Computed values

compound & symmetry & system & functional & remark & result \\
\hline
hafnon (HfSiO$_4$) & - & Ta interstitial & r²SCAN & the spin is unsure; a lower state may be missing & number of unpaired electrons in the -3 charge state 0.0; number of unpaired electrons in the -4 charge state 1; number of unpaired electrons in the -5 charge state 0.0 \\
orthorhombic ZrPbO$_3$ & - & substitutional Co on the Pb site, site 4g, CN = 4 (O), d$_{avg}$ = 2.50 Å & r²SCAN & - & number of unpaired electrons in the +4 charge state 3; number of unpaired electrons in the +3 charge state 2; number of unpaired electrons in the +1 charge state 2; number of unpaired electrons in the 0 charge state 1; number of unpaired electrons in the -1 charge state 2; number of unpaired electrons in the -2 charge state 1 \\
WO3 & P21/c & Sc on W's site & r²SCAN & - & number of unpaired electrons in the +2 charge state 1; number of unpaired electrons in the +1 charge state 0.0; number of unpaired electrons in the 0 charge state 1; number of unpaired electrons in the -1 charge state 0.0; number of unpaired electrons in the -3 charge state 0.0 \\
cubic ordered Mg$_{0.125}$Zn$_{0.875}$Se & F$\bar{4}$3m & substitutional Nb on the Zn site, chemically ordered alloy, 4b site, 4 Se neighbors, mean bond length 2.47 Å & r²SCAN & the spin is unsure & number of unpaired electrons in the +3 charge state 0.0; number of unpaired electrons in the +2 charge state 1; number of unpaired electrons in the +1 charge state 2; local magnetic moment on the Nb atom in charge state +2, within its PAW sphere 0.78 μ_B; local magnetic moment on the Nb atom in charge state +1, within its PAW sphere 1.45 μ_B \\
ScAl7N8 & Cm & Cd on Al's site, an ordered alloy, on the 2a site with 4 N neighbours at a mean 1.91 Å & r²SCAN & - & number of unpaired electrons in the 0 charge state 1; number of unpaired electrons in the -1 charge state 0.0; local magnetic moment on the Cd atom in charge state 0, within its PAW sphere 0.04 μ_B \\
YAG (Y3Al5O12) & Ia-3d & Sr on Y's site & r²SCAN & - & number of unpaired electrons in the 0 charge state 1; number of unpaired electrons in the -1 charge state 0.0 \\
cubic ordered Ga$_{0.875}$Al$_{0.125}$As & F$\bar{4}$3m & substitutional Au on the Al site, ordered phase of the alloy & r²SCAN & the spin is unsure & number of unpaired electrons in the 0 charge state 2; number of unpaired electrons in the -1 charge state 1; number of unpaired electrons in the -2 charge state 0.0; local magnetic moment on the Au atom in charge state -1, within its PAW sphere 0.15 μ_B \\
Zn2SnO4 & P4122 & Ni on Zn's site, on the 4a site with 6 O neighbours at a mean 2.13 Å & r²SCAN & - & number of unpaired electrons in the +2 charge state 0.0; number of unpaired electrons in the +1 charge state 1; number of unpaired electrons in the 0 charge state 2; local magnetic moment on the Ni atom in charge state +1, within its PAW sphere 0.90 μ_B; local magnetic moment on the Ni atom in charge state 0, within its PAW sphere 1.65 μ_B \\
cubic ordered Ga$_{0.75}$Al$_{0.25}$P & P$\bar{4}$3m & substitutional Ir on the Al site, ordered phase of the alloy & r²SCAN & the spin is unsure; a lower state may be missing & number of unpaired electrons in the +1 charge state 1; local magnetic moment on the Ir atom in charge state +1, within its PAW sphere 0.34 μ_B \\
cubic ordered AlSb$_{0.75}$As$_{0.25}$ & P$\bar{4}$3m & substitutional Ru on the Al site, ordered phase of the alloy & r2SCAN+rVV10 & the spin is unsure & number of unpaired electrons in the +1 charge state 0.0; number of unpaired electrons in the 0 charge state 1; local magnetic moment on the Ru atom in charge state 0, within its PAW sphere 0.60 μ_B \\
zincblende ZnS & F$\bar{4}$3m & substitutional Bi on the Zn site & r²SCAN & - & number of unpaired electrons in the +1 charge state 0.0; number of unpaired electrons in the 0 charge state 1; number of unpaired electrons in the -1 charge state 0.0; local magnetic moment on the Bi atom in charge state 0, within its PAW sphere 0.46 μ_B \\
rutile MgF$_2$ & P4$_2$/mnm & Fe interstitial & r²SCAN & a lower state may be missing & number of unpaired electrons in the +3 charge state 5; number of unpaired electrons in the +2 charge state 4; number of unpaired electrons in the +1 charge state 3; local magnetic moment on the Fe atom in charge state +3, within its PAW sphere 4.28 μ_B; local magnetic moment on the Fe atom in charge state +2, within its PAW sphere 3.68 μ_B; local magnetic moment on the Fe atom in charge state +1, within its PAW sphere 2.83 μ_B \\
Al$_2$MgO$_4$ spinel & - & substitutional Ca on the Al site & r²SCAN & - & number of unpaired electrons in the 0 charge state 1; number of unpaired electrons in the -1 charge state 0.0 \\
zincblende BN & - & substitutional Ag on the B site & r²SCAN & the spin is unsure & number of unpaired electrons in the 0 charge state 2; number of unpaired electrons in the -1 charge state 1; number of unpaired electrons in the -2 charge state 0.0 \\
monoclinic Al$_7$BN$_8$ & Cm & substitutional Mn on the Al site, chemically ordered alloy, 4b site, 4 N neighbors, mean bond length 1.90 Å & r²SCAN & - & number of unpaired electrons in the +3 charge state 1; number of unpaired electrons in the +2 charge state 2; number of unpaired electrons in the +1 charge state 3; number of unpaired electrons in the 0 charge state 4; number of unpaired electrons in the -1 charge state 5; number of unpaired electrons in the -2 charge state 4 \\
tetragonal ZrSiO$_4$ & I4$_1$/amd & substitutional Zn on the Si site & r²SCAN & the spin is unsure & number of unpaired electrons in the 0 charge state 2; number of unpaired electrons in the -1 charge state 1; number of unpaired electrons in the -2 charge state 0.0 \\
triclinic ordered GeSe$_{0.25}$S$_{0.75}$ & P$\bar{1}$ & Mo interstitial, ordered phase of the alloy & r2SCAN+rVV10 & the spin is unsure; a lower state may be missing & number of unpaired electrons in the +4 charge state 2; number of unpaired electrons in the +2 charge state 0.0; number of unpaired electrons in the 0 charge state 0.0; number of unpaired electrons in the -2 charge state 0.0; number of unpaired electrons in the -4 charge state 0.0; local magnetic moment on the Mo atom in charge state +4, within its PAW sphere 1.51 μ_B \\
wurtzite BeO & P6$_3$mc & substitutional Bi on the Be site & r²SCAN & - & number of unpaired electrons in the -3 charge state 0.0; number of unpaired electrons in the -4 charge state 1; number of unpaired electrons in the -5 charge state 0.0; local magnetic moment on the Bi atom in charge state +2, within its PAW sphere 0.11 μ_B; local magnetic moment on the Bi atom in charge state 0, within its PAW sphere 0.50 μ_B; local magnetic moment on the Bi atom in charge state -2, within its PAW sphere 0.47 μ_B \\
cubic ordered Mg$_{0.25}$Zn$_{0.75}$Se & P$\bar{4}$3m & substitutional Sr on the Mg site, ordered phase of the alloy & r²SCAN & - & number of unpaired electrons in the +1 charge state 1; number of unpaired electrons in the 0 charge state 0.0 \\
rhombohedral NbLiO$_3$ & R3c & substitutional vanadium on the Li site & r²SCAN & - & number of unpaired electrons in the +4 charge state 0.0; number of unpaired electrons in the +3 charge state 1; number of unpaired electrons in the +2 charge state 2; number of unpaired electrons in the +1 charge state 3; number of unpaired electrons in the 0 charge state 2 \\
ferroelectric TaLiO$_3$ & - & substitutional Br on the O site & r²SCAN & - & number of unpaired electrons in the +5 charge state 0.0; number of unpaired electrons in the +3 charge state 0.0; number of unpaired electrons in the +1 charge state 0.0; number of unpaired electrons in the 0 charge state 1 \\
zinc-blende AlP & F-43m & interstitial Mn & r²SCAN & a lower state may be missing & number of unpaired electrons in the +2 charge state 5; number of unpaired electrons in the +1 charge state 4; number of unpaired electrons in the 0 charge state 3; local magnetic moment on the Mn atom in charge state +2, within its PAW sphere 3.94 μ_B; local magnetic moment on the Mn atom in charge state +1, within its PAW sphere 3.47 μ_B; local magnetic moment on the Mn atom in charge state 0, within its PAW sphere 2.97 μ_B \\
rhombohedral perovskite AlLaO$_3$ & - & Ag interstitial & r²SCAN & the spin is unsure; a lower state may be missing & number of unpaired electrons in the +3 charge state 0.0; number of unpaired electrons in the +2 charge state 1; number of unpaired electrons in the +1 charge state 0.0; local magnetic moment on the Ag atom in charge state +2, within its PAW sphere 0.33 μ_B \\
α-AlF3 & R-3c & Ca on Al's site & r²SCAN & - & number of unpaired electrons in the 0 charge state 1; number of unpaired electrons in the -1 charge state 0.0 \\
InAl3As4 & P-43m & Fe on In's site, an ordered alloy & r²SCAN & - & number of unpaired electrons in the 0 charge state 5; number of unpaired electrons in the -1 charge state 4; local magnetic moment on the Fe atom in charge state 0, within its PAW sphere 3.64 μ_B; local magnetic moment on the Fe atom in charge state -1, within its PAW sphere 3.33 μ_B \\
HfZrO4 & Cmmm & Pd on Hf's site & r²SCAN & the spin is unsure & number of unpaired electrons in the 0 charge state 0.0; number of unpaired electrons in the -1 charge state 1; number of unpaired electrons in the -2 charge state 2; number of unpaired electrons in the -3 charge state 1; number of unpaired electrons in the -4 charge state 0.0; local magnetic moment on the Pd atom in charge state -1, within its PAW sphere 0.63 μ_B \\
Al2SbAs & P-4m2 & H on As's site, an ordered alloy & r2SCAN+rVV10 & - & number of unpaired electrons in the 0 charge state 0.0; number of unpaired electrons in the -1 charge state 1; local magnetic moment on the H atom in charge state -1, within its PAW sphere 0.00 μ_B \\
CuAu-I Ga$_{0.5}$Al$_{0.5}$As & - & Si interstitial, ordered phase of the alloy & r²SCAN & the spin is unsure; a lower state may be missing; the guest may have taken a host atom's site & number of unpaired electrons in the +4 charge state 0.0 \\
cuprite (Cu$_2$O) & - & substitutional Pb on the Cu site & r²SCAN & the spin is unsure & number of unpaired electrons in the +1 charge state 0.0; number of unpaired electrons in the 0 charge state 1; number of unpaired electrons in the -1 charge state 2; local magnetic moment on the Pb atom in charge state -1, within its PAW sphere 0.22 μ_B \\
Aurivillius-phase Ta$_2$Bi$_2$SrO$_9$ & Cmc2$_1$ & Co interstitial & r²SCAN & a lower state may be missing & number of unpaired electrons in the +5 charge state 4; number of unpaired electrons in the +4 charge state 3; number of unpaired electrons in the +3 charge state 2; number of unpaired electrons in the +1 charge state 0.0; number of unpaired electrons in the -1 charge state 0.0; local magnetic moment on the Co atom in charge state +5, within its PAW sphere 2.26 μ_B \\
corundum-type Ga$_2$O$_3$ & - & Mn interstitial & r²SCAN & a lower state may be missing & number of unpaired electrons in the +4 charge state 3; number of unpaired electrons in the +2 charge state 5; number of unpaired electrons in the +1 charge state 4; local magnetic moment on the Mn atom in charge state +4, within its PAW sphere 2.77 μ_B; local magnetic moment on the Mn atom in charge state +2, within its PAW sphere 4.38 μ_B; local magnetic moment on the Mn atom in charge state +1, within its PAW sphere 3.85 μ_B \\